Simulation summary

RbK4CuAs2 [R-3m] by DFT (PBEsol) (remark: doubtful) => harmonic average of the effective mass of holes over crystal directions 1.011 m_0
Li2Ba2AsBi [P-6m2] by mBJ => harmonic average of the effective mass of holes over crystal directions 0.319 m_0
WNiSr2O6 [I4/m], ε_[001] = -1%, uniaxial by DFT (PBEsol) (remark: doubtful) => harmonic average of the effective mass of holes over crystal directions 0.711 m_0
Ca2TeF2 [P-3m1], -1.5% equibiaxial strain in (11-20) by r2SCAN meta-GGA (remark: doubtful) => harmonic average of the effective mass of holes over crystal directions 0.619 m_0
C4H12F4O2Se2Sn2 [P-1] by rVV10 => harmonic average of the effective mass of holes over crystal directions 2.606 m_0, Voigt–Reuss–Hill shear modulus 7.48 GPa, E_VRH 19.30 GPa, Poisson's ratio (Voigt–Reuss–Hill average) 0.290
Ga2BN3 [Imm2], pressure: 7.5 GPa by revTPSS => harmonic average of the effective mass of holes over crystal directions 0.475 m_0
NaTaO3 [Cmmm] by r2SCAN meta-GGA => harmonic average of the effective mass of holes over crystal directions 2.063 m_0
Bi2MgK2Rb2 [R-3m] by DFT (PBEsol) (remark: doubtful: the gap is so narrow that the bands may be inverted) => harmonic average of the effective mass of holes over crystal directions 1.292 m_0
PbTiAs2O8 [C2/m], +4.5% biaxial strain in the (010) plane, other dimensions held by MGGAC (remark: doubtful) => harmonic average of the effective mass of holes over crystal directions 2.548 m_0
AlScO3 [P6_3/mmc] by LDA (VWN) => harmonic average of the effective mass of holes over crystal directions 0.833 m_0
C4H5N3O5 [P-1] by HSE06+D3(BJ) (remark: doubtful) => harmonic average of the effective mass of holes over crystal directions 3.266 m_0
TiMg2O4 [Imma] by DFT (PBEsol) (remark: doubtful) => harmonic average of the effective mass of holes over crystal directions 2.164 m_0
C14H22CuN4 [P-1] by r²SCAN+D3(BJ) (remark: doubtful) => harmonic average of the effective mass of holes over crystal directions 7.317 m_0
Ba3In2O6 [I4/mmm], +0.75% uniaxial strain along [100] by DFT (PBEsol) => harmonic average of the effective mass of holes over crystal directions 0.942 m_0, ΔE vs. the undeformed cell 0.161 meV per atom, σ_uniaxial (tensile > 0) 0.455 GPa
C14H14Cl2N2OZn [P-1], pressure: 3 GPa by rVV10 (remark: doubtful: the cell isn't fully relaxed) => harmonic average of the effective mass of holes over crystal directions 1.972 m_0
SrBaPBr [R3m] by DFT (PBEsol) (remark: doubtful) => harmonic average of the effective mass of holes over crystal directions 0.782 m_0
beta-CuCNS [P6_3mc], uniaxially strained by -4.5% along [11-20], zero transverse strain by DFT (PBEsol) => harmonic average of the effective mass of holes over crystal directions 0.750 m_0, ΔE vs. the undeformed cell 7.208 meV per atom, σ_uniaxial (tensile > 0) -2.989 GPa
As2TeO6 [Aea2] by r2SCAN meta-GGA => harmonic average of the effective mass of holes over crystal directions 2.611 m_0, median energy of optical transitions 8.051 eV
GaInBa2O5 [Cm], +1% equibiaxial strain in (001) by DFT-LDA => harmonic average of the effective mass of holes over crystal directions 3.735 m_0
Ge2SnO4 [C2/m] by OFR2 => harmonic average of the effective mass of holes over crystal directions 1.042 m_0
Al5Ga3PAs7 [Pm] by DFT-LDA => harmonic average of the effective mass of holes over crystal directions 0.181 m_0
C5H10N2Te2 [C2/c], pressure: 6 GPa by DFT-LDA => harmonic average of the effective mass of holes over crystal directions 0.741 m_0
C6H22Br4N2Sn [P-1] by r²SCAN+D3(BJ) (remark: doubtful) => harmonic average of the effective mass of holes over crystal directions 2.921 m_0
SnS2, freestanding sheet, under an in-plane biaxial strain of +1.2% by DFT-LDA => harmonic average of the effective mass of holes over crystal directions 0.444 m_0, ΔE vs. the undeformed cell 2.752 meV per atom, mean normal membrane stress (tension positive) 1.103 N/m